With hybrid DFT (HSE06), we obtain for the (010) surface of InGa3AlSb5 [Cm] (4.4 Å film) an average distance from each atom to its closest neighbor of 2.632 angstrom, a slab thickness between the outermost nuclei of 3.001 angstrom and a minimum nearest-neighbour distance of 2.606 angstrom.

Calculations on the (111) surface of Ti6Ga2C [Fm-3m] (18.7 Å film) with DFT-PBEsol yield an average distance from each atom to its closest neighbor of 2.237 angstrom, a slab thickness between the outermost nuclei of 16.49 angstrom and a minimum nearest-neighbour distance of 2.034 angstrom.

Calculations on the (11-20) surface plane of AlB3As4 [R3m] (thickness t = 8.7 Å) with DFT (r2SCAN) yield an average distance from each atom to its closest neighbor of 2.093 angstrom, a slab thickness between the outermost nuclei of 8.382 angstrom and a minimum nearest-neighbour distance of 2.000 angstrom.

Calculations on the (010) surface plane of intermetallic Au3Cu2In [Cmmm] (thickness t = 12.9 Å) with DFT (r2SCAN) yield an average distance from each atom to its closest neighbor of 2.658 angstrom, a slab thickness between the outermost nuclei of 11.57 angstrom and a minimum nearest-neighbour distance of 2.596 angstrom.

With DFT-PBEsol, we obtain for the (100) surface plane of InPO4 [I-4] (thickness t = 5.2 Å) an average distance from each atom to its closest neighbor of 1.642 angstrom, a slab thickness between the outermost nuclei of 3.032 angstrom and a minimum nearest-neighbour distance of 1.533 angstrom.

With DFT (r2SCAN), we obtain for the (010) surface of WGeAs [C2/m] (6.5 Å film) an average distance from each atom to its closest neighbor of 2.525 angstrom, a slab thickness between the outermost nuclei of 5.211 angstrom and a minimum nearest-neighbour distance of 2.463 angstrom.

Calculations on the (10-10) surface plane of intermetallic LaScPd2Ga2 [P-3m1] (thickness t = 3.8 Å) with DFT (r2SCAN) yield an average distance from each atom to its closest neighbor of 2.673 angstrom, a slab thickness between the outermost nuclei of 2.553 angstrom and a minimum nearest-neighbour distance of 2.493 angstrom.

Calculations on the (11-20) surface plane of Cd3Zn2SSe4 [R3m] (thickness t = 6.2 Å) with hybrid DFT (HSE06) yield an average distance from each atom to its closest neighbor of 2.479 angstrom, a slab thickness between the outermost nuclei of 4.728 angstrom and a minimum nearest-neighbour distance of 2.393 angstrom.

With HSE06+D3, we obtain for a sheet of ScBi2SbTe6 [Pm] (1 layer) an average distance from each atom to its closest neighbor of 2.950 angstrom, a thickness between the outermost atoms of 7.372 angstrom, an a-axis length of 4.259 angstrom and a b-axis lattice constant of 7.440 angstrom.

Calculations on the (001) surface plane of intermetallic MoCo2 [Cmcm] (thickness t = 6.1 Å) with DFT-PBEsol yield an average distance from each atom to its closest neighbor of 2.449 angstrom, a slab thickness between the outermost nuclei of 4.047 angstrom and a minimum nearest-neighbour distance of 2.441 angstrom.

With DFT (r2SCAN), we obtain for the (100) surface of Pd2Au6Al [C2/m] (7.0 Å film) an average distance from each atom to its closest neighbor of 2.661 angstrom, a slab thickness between the outermost nuclei of 5.420 angstrom and a minimum nearest-neighbour distance of 2.542 angstrom.

Calculations on the (010) surface plane of barium yttrium oxide Ba2Y2O5 [C2/m] (thickness t = 6.4 Å) with hybrid DFT (HSE06) yield an average distance from each atom to its closest neighbor of 2.293 angstrom, a slab thickness between the outermost nuclei of 4.285 angstrom and a minimum nearest-neighbour distance of 2.132 angstrom.